First-principles data

Crystal  System  Functional  Remark  A_iso(²⁹Si) [MHz]  Axial component b of the ²⁹Si hyperfine tensor (A∥ = a + 2b) [MHz]
β-Si₃N₄  Si-O pair (Si_N–Oᵢ), charge 0, spin 1/2, on the N site with 3 Si at a mean 1.74 Å, about C1 symmetry, nucleus: Si with 3 N at 1.75 to 1.78 Å and 1 Si at 2.27 Å, 2.27 Å from the atom with the most spin  r2SCAN on HSE06 geometries  this charge is never the stable one; the isotropic part lacks core polarization  22.1  2.40